DFT results

Within HSE06, lead on the hafnium site (PbHf) in a-La18.18Hf18.18O63.64 (at.%) (mean over sites) (remark: this method missed its lab check; a learned potential made the glass) is found to have a vertical level above valence band (charge 0 to -1) of 4.41 eV, a vertical level below conduction band (charge 0 to -1) of 0.92 eV, a vertical level above valence band (charge -1 to 0) of 1.28 eV, a vertical level below conduction band (charge -1 to 0) of 4.05 eV, a vertical level above valence band (charge -1 to -2) of 3.45 eV and a vertical level below conduction band (charge -1 to -2) of 1.88 eV.